{"formula": "adsorbate-free Mo (110) facet", "case": "surface Mo atom (bonded to 10 Mo, and to As of the adsorbate; 0.1 Å above the adsorbate-free surface's top heavy atom) beside intact adsorbed AsH3, coverage 0.89 per nm²", "xc": "r2SCAN ΔSCF on r2SCAN+rVV10 geometries", "remark": "its lab check passed, but had no case like this; at best metastable, as a reacted form is lower", "core-level Mo 3d5/2 binding energy (from the Fermi level, calibrated to one measured line) [eV]": 227.60, "core-level Mo 3d5/2 binding-energy shift (relative to the substrate's own line) [eV]": -0.29, "initial-state part of the Mo 3d5/2 shift (relative to the substrate's own line) [eV]": -0.19, "final-state (screening) part of the Mo 3d5/2 shift (relative to the substrate's own line) [eV]": -0.10}